Formula, System, Theory, Remark, ¹⁷O quadrupolar coupling constant C_Q [MHz], Electric field gradient asymmetry parameter
amorphous InGaZnO4 of low density (5.53 g/cm³), "O atom (bonded to 1 Ga and 2 Zn; 1.70 Å from the defect) at an O vacancy holding two H (charge +2; as one H on metal and a hydroxyl; the missing O was bonded to 1 Ga and 2 Zn; nearest metals Ga at 2.1 Å, Zn at 2.2 Å, Zn at 2.5 Å, Zn at 3.3 Å and Ga at 3.9 Å)", r2SCAN meta-GGA, such values missed their lab check; a learned potential made the glass, 3.67, 0.79